DFT results

HSE06 gives MgCd<sub>3</sub>Te<sub>4</sub> (001) (Amm2) (half a layer of MgCd termination above 2 Te, from the bulk band edges) an ionization potential of 6.16 eV.
HSE06 predicts that BeSiAsP (011) (I2<sub>1</sub>2<sub>1</sub>2<sub>1</sub>) (half a layer of As termination above Be, from the bulk band edges) has an ionization potential of 5.19 eV.
r2SCAN gives the (110) surface of CuIrSiS4 (Imma) (ending in half a plane of Cu over 2 S, from the bulk band edges) an ionization potential of 5.64 eV.
HSE06 predicts that the (10-10) surface of CaMg2Bi2 (P-3m1) (ending in half a plane of Ca over MgBi, from the bulk band edges) has an ionization potential of 3.24 eV.
HSE06 predicts that beta-Gd<sub>2</sub>Mo<sub>3</sub>O<sub>12</sub> (201) (P-42<sub>1</sub>m) (O (out of 3 O) termination above O, O, Gd, 2 O (out of 3 O) and O, from the bulk band edges) has an ionization potential of 8.81 eV.
r2SCAN gives Sr(NO<sub>3</sub>)<sub>2</sub> (110) (Pa-3) (half a layer of O termination above NO<sub>2</sub>, from the bulk band edges) an ionization potential of 8.18 eV.
HSE06 predicts that AgCoF<sub>3</sub> (11-20) (R-3c) (2 F termination above F, from the bulk band edges) has an ionization potential of 7.03 eV.
r2SCAN+rVV10 gives L-SbOF (101) (F termination above Sb, from the bulk band edges) an ionization potential of 5.68 eV.
HSE06 predicts that Ag<sub>2</sub>SiO<sub>3</sub> (010) (P2<sub>1</sub>2<sub>1</sub>2<sub>1</sub>) (Ag termination above O and AgSi, from the bulk band edges) has an ionization potential of 6.80 eV.
HSE06 predicts that low-temperature Ru<sub>2</sub>Ge<sub>3</sub> (010) (Ru termination above RuGe<sub>2</sub>, from the bulk band edges) has an ionization potential of 4.65 eV.
r2SCAN gives the (110) surface of BaCa4Cu2N4 (P4/ncc) (ending in half a plane of Ba over CuN2, from the bulk band edges) an ionization potential of 2.07 eV.
HSE06 predicts that the (101) surface of AgCd2GaTe4 (I-42m) (ending in half a plane of Ag over Te, from the bulk band edges) has an ionization potential of 5.49 eV.
HSE06 gives cubic Zn<sub>2</sub>Ti<sub>3</sub>O<sub>8</sub> (110) (half a layer of Ti<sub>2</sub>O<sub>4</sub> termination above 2 O, from the bulk band edges) an ionization potential of 8.98 eV.
r2SCAN+U+rVV10 gives the (001) surface of NaMo6Cl13 (P-1) (ending in Cl over Na, from the bulk band edges) an ionization potential of 6.52 eV.
r2SCAN gives the (100) surface of Zn2SiO5 (Imm2) (ending in 2 Zn over 2 O, from the bulk band edges) an ionization potential of 6.86 eV.
r2SCAN gives half-Heusler ScNiSb (100) (ScSb termination above Ni, from the bulk band edges) an ionization potential of 3.71 eV.